Computed values

| compound | symmetry | system | functional | remark | net spin moment of the cell [μB] | largest spin moment on one atom [μB] |
|---|---|---|---|---|---|---|
| Hf2TiS6 | C2/m | neutral S vacancy (next to 1 Hf and 2 Ti), 27-atom cell | rev-vdW-DF2 | doubtful: the moment doesn't fit the electron count, so bands are partly filled on this k-mesh | 1.572 | 0.487 |
| hexagonal AlBaBO₃F₂ | P6̄2c, no. 190 | neutral aluminum-site vacancy, 48-atom simulation cell | PBEsol | - | 3 | 0.430 |
| WMoS2Se2 | P-6m2 | Sb substituting for Se, 1 in 8 | rev-vdW-DF2 | doubtful: the moment doesn't fit the electron count, so bands are partly filled on this k-mesh | 0.745 | 0.077 |
| orthorhombic In₂Sc₃YN₆ | Pmm2, no. 25 | neutral scandium-site vacancy (site 3 of 3), 24-atom simulation cell | PBEsol | doubtful | 0.415 | 0.151 |